amorphous In-Ga-Zn oxide (In:Ga:Zn = 1:3:2), O atom (neighbours Ga at 1.93 Å (which has 4 O), Zn at 2.01 Å (4 O), In at 2.18 Å (6 O), In at 2.20 Å (6 O)), defect-free, quenched sample 8, 1 eV broadening, energy scale calibrated to ZnO's measured peak / LAK with a full core hole on r²SCAN geometries (remark: such values missed their lab check; a learned potential made the glass) / O K-edge onset energy (σ = 0.25 Mb): 532.32 eV / spectral centroid E_c of the oxygen K-edge absorption in the range 528 to 548 eV: 538.48 eV / O K-edge XAS peak position (1st of 2 peaks): 534.2 eV / energy of the 2nd of 2 maxima in the oxygen K-edge X-ray absorption spectrum: 538.5 eV
zincite (OZn), Ag-vacancy pair (Ag_{Zn}–V_{O}), charge 0, spin 1/2, about Cs symmetry, nucleus: Ag with 3 O at 2.33 to 2.34 Å, part of the defect and with the most spin / HSE06 hybrid DFT (remark: this charge is never the stable one) / Voronoi spin population of the atom: 0.192 electrons / spin-up minus spin-down s occupation in the atom's PAW sphere: 0.035 electrons / p-orbital spin population in the atom's PAW sphere: 0.017 electrons / atomic d spin population ρ_d (PAW sphere): -0.026 electrons
the reaction CCHCHCHCCHCHC* → CHCHCCHCHCHC* + C* on Pt(111) / rev-vdW-DF2 (remark: not checked against measurements) / ΔE_rxn (species adsorbed separately): -0.12 eV
Al(CH3)3 adsorbed on the CH3-precovered Al-terminated Al3Ta(110) surface (8.6 CH3/nm²), 1.4 nm² cell / rev-vdW-DF2 (remark: this method missed its lab check on clean surfaces; an adsorbed state may be short-lived; it may split as it lands; the layer has a lower arrangement that the search missed) / surface binding energy of the adsorbate, E_b (negative if bound): -0.50 eV
a free-standing (001) film of 6 cation layers cut from polar orthorhombic (Pca21) ZrO2, polar axis c, 1×2 cell, with 2 × (OH⁻ added on the positive face and H⁺ added on the negative face), doped with 1 Nb for Zr and 1 N for O per 53 Å² cell, dopants in the outermost cation layer at the polarization's positive face / PBEsol on r²SCAN+rVV10 geometries (remark: not checked against measurements; includes a lasting rearrangement of the host; sensitive to the arrangement of H) / doping-induced change in the vacuum level difference (positive polar surface minus negative polar surface): -0.17 eV
CH3OH* → CH3O* + H* on EtCp-precovered Ir(211) (1.6 EtCp/nm²), 1.82 nm² cell / rev-vdW-DF2 / stretched O-H bond length in the TS geometry (bond breaking): 1.35 Å / imaginary frequency of the transition state (magnitude, rigid slab): 1127 cm^-1 / net Bader charge of the adsorbate at the transition state: -0.20 e / zero-point energy correction to the forward activation energy: -0.20 eV
orthorhombic Bi2O9SrTa2 (Cmc21, No. 36), Pt dopant on a Ta site (Pt_{Ta}) / r²SCAN with HSE06 band edges (remark: a charge may not be stable; the carriers may be the host's own; a further charge may be stable) / highest stable charge state: 5 e
protonolysis reaction RhH(CO)4(g) + PH3(g) → Rh(PH2)(CO)4(g) + H2(g) / PW6B95-D3(BJ) on a saddle from the learned potential OrbMol-v2 (remark: not checked against measurements; DFT didn't confirm this saddle) / relative electronic energy ΔE of the singlet TS (separated reactants as zero): 300.2 kJ/mol